Computed values

formula, case, method, remark, smallest-magnitude principal value of the ²⁷Al hyperfine tensor [MHz], principal ²⁷Al hyperfine coupling of second-largest magnitude [MHz], principal ²⁷Al hyperfine coupling of largest magnitude [MHz]
wurtzite AlN, "Li_Al–C_N center, charge 0, spin 1/2, about Cs symmetry, nucleus: Al with 4 N at 1.86 to 2.04 Å, 3.21 Å from the atom with the most spin, mean of 2 alike", HSE, this charge is never the stable one; the isotropic part lacks core polarization, 25.5, 25.7, 35.5